According to optB88-vdW, a neutral v_S center in Sc4As3S (Cmmm) (supercell size: 32 atoms, reference: pure elements) (remark: doubtful: it includes the strain energy of another functional's geometry) has an E_form of 5.02 eV.
At the r²SCAN+D3(BJ) level, a neutral v_In center (next to 4 P) in In3Al2NP4 (Cm) (supercell size: 30 atoms, reference: pure elements) (remark: doubtful: it includes the strain energy of another functional's geometry) shows an E_form of 4.47 eV.
At the GGA-PBEsol level, a neutral v_Cd center (next to 4 Te) in Cd3Zn5S2Te6 (Cm) (supercell size: 32 atoms, reference: pure elements) (remark: doubtful) shows an E_form of 1.74 eV.
At the HSE level, a neutral Zn vacancy in YNiCuZn (R3m) (32-atom cell, from the pure elements) (remark: doubtful: it includes the strain energy of another functional's geometry) shows an E_form of 1.72 eV.
At the HSE level, a neutral Ge-on-Sn antisite in SnSi3C2Ge2 (Fmm2) (32-atom cell, from the pure elements) (remark: doubtful: it includes the strain energy of another functional's geometry) shows an E_form of -0.35 eV.
At the GGA-PBEsol level, a neutral P_In center (site 3 of 5) in In5AlP3Sb3 (Cm) (supercell size: 36 atoms, reference: pure elements) shows an E_form of 1.73 eV.
According to r²SCAN, a neutral v_Zn center (4-fold site) in zinc orthotitanate (Imma) (supercell size: 28 atoms, reference: pure elements) has an E_form of 5.96 eV.
At the LAK level, a neutral v_Ir center in iridium dioxide (P4_2/mnm) (24-site supercell, μ_Ir at the Ir-rich limit) (remark: doubtful: it includes the strain energy of another functional's geometry) shows an E_form of 4.14 eV.